Computed values

| Crystal | Space group | System | Method | Remark | Result |
|---|---|---|---|---|---|
| rhombohedral PZT 50/50 | R3m, #160 | sodium substitutional on titanium (Na_Ti) | r2SCAN meta-GGA | this charge state isn't settled | nearest-neighbor Na-O distance (charge state +1) 2.15 Å; Na displacement from the ideal lattice site, charge state +1 0.12 Å; nearest-neighbor Na-O distance (charge state -3) 2.15 Å; Na displacement from the ideal lattice site, charge state -3 0.07 Å |
| monoclinic hafnium oxide | - | sodium substitutional on hafnium (Na_Hf) | DD-RSH-CAM | - | nearest-neighbor Na-O distance (charge state -3) 2.18 Å; Na displacement from the ideal lattice site, charge state -3 0.06 Å |